We ran r2SCAN on the (110) Sc2OsCd surface (space group Fm-3m, no. 225) and found that its work function is 3.96 eV.
When the (102) stannite Cu2HgSiTe4 surface (space group I-42m, no. 121) is calculated with r2SCAN, the surface energy γ is 0.35 J m-2.
We ran HSE06 on rhombohedral lanthanum oxyfluoride and found that its net magnetic moment μ is 0.00 μ_B/atom.
When Mg4NiSn (space group Immm, no. 71) is calculated with r2SCAN, the density ρ is 3.74 g/cc, the formation energy ΔEcp relative to the most competing phases is 42 meV per atom, the cohesive energy Ec is 2.60 eV atom⁻¹ and the D(EF) is 0.24 per eV per atom.
When the (100) Sc2GeTe4 surface (space group C2/m, no. 12) is calculated with band alignment in G0W0 (on r2SCAN's bands), the E_vac − E_VBM at the G0W0 level is 5.37 eV and the one-shot GW electron affinity at the most stable facet is 4.50 eV.
When the (100) Hf4Rh5Ir surface (space group Cmmm, no. 65) (slab: large) is calculated with r2SCAN, the r²SCAN ΔE_ads(H) is -0.898 eV.
We ran r2SCAN on the (110) chalcopyrite GaAlN2 surface (remark: on (110), with the saddle 0.03 eV below the gas) and found that its dissociative adsorption barrier of gas-phase H2 (r2SCAN) is 0 eV.
We ran the study of doping limits (r2SCAN, against HSE06's band edges) on barium zirconium borate (space group R-3c, no. 167) and found that its upper limit of the Fermi level under n-type doping, measured down from the CBM is 0.99 eV.